Computed values

crystal	symmetry	case	theory	remark	result
fluorinated wurtzite ZnO(10-10), with 11.9 F per nm²	-	reaction ZnCl2* → Zn vacancy + ZnCl2(g) at a top Zn atom (originally bonded to 4 F and 1 O), 1.34 nm² cell	RPBE//r²SCAN+rVV10	not checked against measurements; a state may be metastable; the surface is metastable, as it has a lower form	energy required for desorption of the etch product 0.86 eV
uncharged aqueous species [Ti(C3H3O4)2(OH)2(H2O)]	-	octahedral, singlet, ligand bound by 3 carboxyl O, protonated at carboxyl O ×2; ligand, in any protonation state: malonate	B3LYP-D4/C-PCM with 12 explicit outer waters	-	average Ti–O(carboxyl) bond length 2.043 Å; Ti–O(H) bond length (avg.) 1.797 Å; mean bond length ⟨Ti–O_w⟩ 2.179 Å; number of H-bonds donated to outer-shell waters 5; number of hydrogen bonds accepted from outer-sphere water molecules 7
decomposition of surface-bound Co(CH2CHCH2)(CO)3 to surface-bound Co(CH2CHCH2)(CO)2 and CO on silicon-terminated CoSi2(111)	-	-	harmonic transition-state theory on r²SCAN+rVV10//rev-vdW-DF2	the same calculation in rev-vdW-DF2 missed its lab check on barriers	log₁₀(k_−1/s⁻¹), reverse step, per site with θ = 1 for each reacting adsorbate, T = 300 °C -6.5; log10 of the reactive sticking coefficient at 300 °C -1.9
hydroxylated (101) surface of α-cristobalite SiO2, 4.9 OH nm⁻², all single silanols	-	reaction O-H* + W(NtBu)2(NMe2)2 → O-W(NtBu)2(NMe2)* + HNMe2 (first ligand exchange), 1.63 nm² slab cell	transition-state theory on HSE06-D3(BJ)//r²SCAN+rVV10	r2SCAN+rVV10 missed its lab check on barriers	log10 of the rate coefficient in s⁻¹ for crossing the barrier out of the adsorbed state at 100 °C 11.3; log10 of the rate coefficient in s⁻¹ for crossing the barrier out of the adsorbed state at 200 °C 11.7; log10 of the rate coefficient in s⁻¹ for crossing the barrier out of the adsorbed state at 300 °C 11.9; log10 of the rate coefficient in s⁻¹ for crossing the barrier out of the adsorbed state at 400 °C 12.1
gaseous TaF	-	name: tantalum monofluoride	binary-encounter-Bethe (BEB) theory on Hartree-Fock orbitals with an ωB97M-V threshold	not checked against measurements; its ionization threshold is unsure; Hartree-Fock's electronic state may differ from DFT's	⟨σ_ion v⟩ for Maxwellian electrons at kT_e = 2 eV 7.3e-16 m³/s; ⟨σ_ion v⟩ for Maxwellian electrons at kT_e = 3 eV 3.9e-15 m³/s; ⟨σ_ion v⟩ for Maxwellian electrons at kT_e = 5 eV 1.7e-14 m³/s; ⟨σ_ion v⟩ for Maxwellian electrons at kT_e = 10 eV 6.2e-14 m³/s
bixbyite-In2O3(001)/a-Al2O3 heterostructure	-	O atom (bonded to 1 H at 0.96 Å and 2 Al at 1.81 to 1.87 Å; bonded to the added H; 3.6 Å into the amorphous Al2O3 from the interface) at interstitial H (charge +1; 4.2 Å into the amorphous Al2O3 from the interface) in a stack	r²SCAN ΔSCF on HSE06 geometries	atoms' shifts narrowly missed their lab check; one small model of the interface; includes a wider rearrangement of the stack; includes this model's interface dipole	core-level O 1s binding-energy shift (relative to the mean line inside the bixbyite In2O3 without the defect) 3.14 eV
β-Si3N4	P6_3/m	B_{Si}–P_{Si} complex, charge +1, spin 1/2, about C1 symmetry, nucleus: Si with 4 N at 1.72 to 1.77 Å, 3.25 Å from the atom with the most spin	PBEsol on HSE06 geometries	the isotropic part lacks core polarization	Fermi-contact hyperfine coupling a for silicon-29 4.73 MHz; b(²⁹Si) (A∥ = a + 2b) -0.34 MHz
clean monoclinic HfO2(-111) surface	-	etch step *HfBr + HBr(g) → *HfBr-Br + H (on 1 O) (HBr splitting its H-Br bond; once the site has reacted with 1 HBr), lateral cell area of 1.31 nm²	rev-vdW-DF2//r²SCAN+rVV10	not checked against measurements; the saddle may be that of another motion	activation barrier from an intermediate 0.37 eV; transition-state energy vs. reactants at infinite separation -0.33 eV
indium gallium zinc oxide (InGaZnO4)	P2/m	Ga_{Zn}–N_{O} complex, Ga and Zn ordered in rows, charge 0, on the O site with 2 Ga at 1.89 to 1.90 Å and 2 Zn at 1.99 to 2.34 Å, atom: Ga with 4 O at 1.90 to 2.00 Å and 1 N at 2.00 Å, part of the defect	DFT (r2SCAN)	-	net Bader charge on Ga in the ground state 1.90 e; Ga Bader charge variation ΔQ with respect to the perfect lattice -0.03 e
amorphous In-Ga-Zn oxide (In:Ga:Zn = 4:1:1)	-	O atom (neighbours In at 2.11 Å (which has 6 O), In at 2.23 Å (5 O), In at 2.26 Å (6 O), In at 2.48 Å (6 O); 2.39 Å from the defect) at interstitial H (charge 0; as H on metal; nearest metals In at 2.2 Å, In at 2.6 Å, Ga at 2.6 Å, In at 2.7 Å and In at 3.0 Å)	LAK on r²SCAN geometries	a learned potential made the glass; the structure isn't a minimum in HSE06; this form is never the stable one in HSE06	¹⁷O Fermi contact term -32.2 MHz; smallest-magnitude principal value of the ¹⁷O hyperfine tensor -6.5 MHz; ¹⁷O hyperfine principal value (intermediate in magnitude) -7.0 MHz; principal ¹⁷O HFCC (largest in magnitude) -83.1 MHz
(001)-oriented polar orthorhombic ZrO2 (space group Pca2_1) between short-circuited molybdenum-terminated MoN(0001) electrodes	-	monodomain ferroelectric 8 cation layers thick, NiAs-phase MoN strained to be commensurate with it, sharp interfaces, zero of polarization at cubic fluorite	LDA on r²SCAN+rVV10 geometries	the same calculation in r2SCAN+rVV10 missed its lab check; the electrode is strained by up to 7.6%; includes any change in the interface's bonding	ferroelectric modulation of the electron barrier height (polarisation away from minus towards the electrode) -0.66 eV
wet-etch reaction in which aqueous F⁻ breaks the Si-H bond of a Si(GeH3)F2-H cluster modeling SiGe	-	1 M etchant, 3 more waters treated explicitly, associative channel	ωB97M-V/SMD//B3LYP-D4	this method missed its lab check	ΔG(separated reactants → reactant complex) at 25 °C 41.5 kJ/mol; ΔG of the first intermediate (adduct) vs. separated reactants at 25 °C -12.8 kJ/mol; Gibbs energy of the second transition state relative to the separated reactants (Si-O forms and Si-F breaks, 25 °C) 49.5 kJ/mol; relative Gibbs energy of the adduct INT2 (25 °C, separated reactants as zero) 25.1 kJ/mol; Gibbs energy ΔG of transition state 3 (silicon–fluorine bond formation) at 25 °C with respect to the reactants at infinite separation 58.1 kJ/mol; Gibbs energy of the third reaction intermediate (adduct) minus the summed Gibbs energies of the individual reactants at 25 °C 10.5 kJ/mol
gas-phase dissociative electron attachment e⁻ + HfCp2H2 → HfCp2H + H⁻	-	-	ωB97M-V//ωB97X-D3(BJ)	not checked against measurements	thermochemical onset at 0 K 2.40 eV
polycrystalline gold line, fcc, with a 2 nm non-conducting liner	-	aspect ratio 2, 295 K, diffuse walls, grain length = line width	r²SCAN + a Boltzmann-Landauer line model	not checked against measurements; some of the line model's inputs missed their lab checks; the functionals differ widely on the bulk resistivity; the grain boundaries' resistance may not be converged; the grain boundaries' resistance may depend on the cell	normalized line resistance R/L for a 10 nm trench width 1460 Ω/μm; normalized line resistance R/L for a 15 nm trench width 329 Ω/μm; normalized line resistance R/L for a 20 nm trench width 130 Ω/μm; normalized line resistance R/L for a 50 nm trench width 10.1 Ω/μm
wurtzite GaN	P63mc	vacancy of N, net spin 0 μB at charge +3 and 1 μB at charge +2	hybrid DFT (HSE06)	one charge is never the lowest (negative U); such values missed their lab check	luminescence band width at 0 K for capture of an electron by the defect with charge +3 0.41 eV
monoclinic (P21/c) ZrO2 with La on 6.25% of the cation sites and Mo on 3.12% of the cation sites	-	stress-free, one quasi-random Zr29La2MoO64 cell	hybrid DFT (HSE06)	not checked against measurements	theoretical E_gap (counting any defect levels) 3.66 eV
non-crystalline In–Ga–Zn oxide with [In]:[Ga]:[Zn] = 1:4:1	-	In atom (neighbours O at 2.06, 2.11, 2.14, 2.20 and 2.24 Å; nearest metal Zn at 2.94 Å; 4.86 Å from the defect) at an O vacancy (charge +1; the missing O was bonded to 1 In and 2 Ga; nearest metals Ga at 1.5 Å, Ga at 1.8 Å, In at 2.2 Å, Ga at 3.4 Å and In at 3.4 Å)	LAK on r²SCAN geometries	a learned potential made the glass; this form is never the stable one in HSE06	atomic s spin population ρ_s in the PAW sphere 0.001 electrons; p-orbital spin population in the atom's PAW sphere 0.001 electrons; spin-up minus spin-down d occupation in the atom's PAW sphere 0.001 electrons
Zn/Rh(111) adlayer system with atomic Zn	-	simulation cell of 1.01 nm² in the surface plane	rev-vdW-DF2	at best metastable in rev-vdW-DF2; lies above a mixture of thinner and denser layers in rev-vdW-DF2	WF at 17.9 per nm² 4.55 eV; average net Bader charge on each adsorbate at 17.9 nm^-2 0.12 e
reaction [NbO(OH)3(H2O)2] + H3PO4 ⇌ [NbO(H2PO4)(OH)2(H2O)2] + H2O in aqueous solution	-	ligand, in any protonation state: phosphate	DLPNO-CCSD(T)/CBS//B3LYP-D4 plus ωB97M-V/SMD solvation with no outer waters	not checked against measurements, and ωB97M-V/SMD's mean absolute error on binding constants is 8.1 log units	log10(K_eq) at T = 25 °C 7.2
amorphous In-Ga-Zn oxide (In:Ga:Zn = 5:1:6)	-	random O atom, defect-free	LAK with a full core hole on r²SCAN geometries	such values missed their lab check; a learned potential made the glass	O K-edge absorption onset averaged over the 5 sites bonded to 1 In and 3 Zn (0.25 Mb threshold, 1 eV broadening, calibrated to the measured ZnO peak) 531.85 eV; centre of gravity of the oxygen K-edge absorption spectrum over 528–548 eV, with 1 eV broadening and calibration to the measured peak of ZnO, averaged across 32 sites 538.38 eV; lowest O K-edge XAS centroid among 32 sites (528–548 eV window, 1 eV broadening, aligned to the experimental peak of ZnO) 537.93 eV; centre of gravity of the oxygen K-edge X-ray absorption from 528 to 548 eV, with 1 eV broadening and the energy scale set by the measured ZnO peak, largest of 32 site values 538.79 eV; 1σ spread of the O K-edge absorption centroid over 32 sites 0.22 eV; spectral centroid E_c of the O K-edge absorption over 528–548 eV at 1 eV broadening, calibrated using the measured ZnO peak and averaged over the 5 sites with 2 In + 2 Zn coordination 538.35 eV
non-crystalline In–Ga–Zn oxide with [In]:[Ga]:[Zn] = 2:1:1	-	In atom (neighbours O at 2.09, 2.13, 2.15, 2.60 and 2.61 Å; nearest metal Zn at 3.04 Å; 2.01 Å from the defect) with the most spin in its sphere at an O vacancy (charge +1; the missing O was bonded to 2 In and 2 Zn; nearest metals Zn at 1.8 Å, Zn at 1.9 Å, In at 2.0 Å, In at 2.4 Å and Ga at 3.7 Å)	HSE06 on r²SCAN geometries	not checked against measurements; a learned potential made the glass; it may ionize in a larger cell; this method's Ga and In couplings were 30 to 70% too small in two measured radicals; the isotropic part lacks core polarization; this form is never the stable one in HSE06	isotropic ¹¹⁵In HFCC 2100 MHz; smallest-magnitude principal value of the ¹¹⁵In hyperfine tensor 2054 MHz; second-strongest principal hyperfine coupling to the indium-115 nucleus 2058 MHz; principal hyperfine parameter A_ii of ¹¹⁵In (largest in magnitude) 2187 MHz
fcc Cu(111)–C11b Re2Al(103) contact	-	sequence from the lowest layer up, 18:5 near-coincidence of surface cells, strains within 1.5%, 3° rotation between one crystal's close-packed rows and the next's	DFT (r2SCAN)	an idealized interface	net Bader charge per unit area of the lower Cu -2.1 e/nm²; Bader-partitioned net charge per unit area of the upper Re2Al 2.1 e/nm²
otherwise H-saturated Si(001)(2×1)	-	reaction Si3H8(g) → Si2H5* + SiH3* (dissociative adsorption; Si2H5 goes to the Si atom and SiH3 to the Ge atom) at neighbouring atoms of two dimers in one row (bare Si and bare Ge), 2.36 nm² slab cell	RPBE//r²SCAN+rVV10	not checked against measurements	E_ads before reaction (negative = bound) 0.06 eV; reaction energy with the separated reactants as the zero of energy, to the product -1.57 eV
chlorine interstitial (Cl_i) in amorphous In-Ga oxide with In:Ga = 2:1	-	site optimized at q = -1 to chloride, Cl bound to Ga, In and In neighbors at 2.57, 2.77 and 2.95 Å respectively, ε_F at the CBM, Cl chemical potential from ½Cl2	HSE06 (relaxed in HSE06)	a learned potential made the glass; not checked against measurements; one site in one model; includes a lasting rearrangement of the glass	defect formation energy, q = -1 -0.55 eV
α-Al2O3	R-3c	P_{O}, total magnetic moment 0 μB for q = +7 and 1 μB for q = +6	r²SCAN + one-dimensional multiphonon theory with HSE06 coupling	it has rearranged away from the named sites; one charge is never the lowest (negative U); the same atoms are lower as another defect; an unsure charge correction; from an extrapolated curve; other routes probably dominate; such values missed their lab check badly, and real capture can be far faster	direct multiphonon electron capture cross-section at 300 K, charge state +7 1.1e-24 cm²
TaF(OH) + F channel of gas-phase TaF2(OH) dissociation	-	-	r²SCAN-D4//ωB97X-D3(BJ)	not checked against measurements; a ground state's spin is unsure	0 K bond dissociation energy 6.51 eV
SnO2 (P42/mnm) with a substitutional bromine concentration of 1.1×10²¹ cm⁻³ (2.08% of the oxygen positions)	-	periodic array of neutral dopants, at the undoped r2SCAN lattice, site symmetry m, no spin-orbit coupling	LAK on r²SCAN geometries	the same calculation in HSE06 missed its lab check; another form is close in energy, and other methods may prefer it	theoretical doping-induced band gap change between the host-like band edges 0.025 eV
non-crystalline In–Ga–Zn oxide with [In]:[Ga]:[Zn] = 10:1:1	-	O atom (neighbours In at 2.07 Å (which has 6 O), In at 2.12 Å (6 O), In at 2.21 Å (6 O), Zn at 2.30 Å (5 O)), melt-quench model no. 3, without defects, 1 eV smearing, energy calibration from the experimental ZnO peak position	r²SCAN with half a core hole	such values missed their lab check; a learned potential made the glass	O K-edge XANES onset energy at σ = 0.25 Mb 531.19 eV; center of mass of the O K-edge XAS spectrum between 528 and 548 eV 538.43 eV; location of the 1st of 3 maxima in the O K-edge absorption cross-section 533.2 eV; O K-edge absorption peak energy (2nd of 3 peaks) 539.6 eV; O K-edge XAS peak energy E_peak (3rd of 3) 541.1 eV
single Ag adatom on clean AlN(10-10)	-	-	rev-vdW-DF2	the same calculation in r2SCAN+rVV10 missed its lab check on metal adatoms	adsorption energy relative to the free atom (negative = bound) -1.438 eV
Cl⁻ formation from gaseous WF3Cl by electron-induced ion-pair dissociation, leaving WF3⁺	-	-	ωB97M-V//ωB97X-D3(BJ)	not checked against measurements; a ground state's spin is unsure; spin-contaminated	thermochemical onset at 0 K 8.68 eV
bixbyite In2O3	Ia-3	Te on O's site, charge +2, atom: Te with 1 O at 1.97 Å and 5 In at 2.60 to 3.33 Å, part of the defect	PBEsol ΔSCF on r²SCAN geometries	such values missed their lab check, which had only other elements	Te 3d core-level binding energy shift relative to substitutional Te on the O site in charge state 0 2.06 eV
bare copper(111)	-	reaction Hf(NMe2)4 → C8H23HfN4* + H* (by C-H scission; Hf(NMe2)4 = tetrakis(dimethylamido)hafnium) at a full inhibitor layer of butylphosphonic acid (bound by BuPO3H2 → PC4H10O3* + ½ H2; 5.4 per nm²), less one molecule per cell,, lateral cell area: 1.48 nm²	optB88-vdW//r²SCAN+rVV10	not checked against measurements; a surface atom is drawn up, over an unknown barrier; from a constrained structure, not a true saddle; the inhibitors move aside, over an unknown barrier; the reference layer relaxed to a lower form	E_TS − E(separated reactants) 2.08 eV; ΔE‡ (from the adsorbed state) 2.82 eV